First-principles data

Q: What does SevenNet-0 (machine-learned potential) give for PtNi3Al4 (space group No. 65)?
A: The formation energy per atom is -0.74 eV/atom.

Task: estimate the DFT (PBEsol) result for β-NiMn.
Answer: bulk modulus K 176 GPa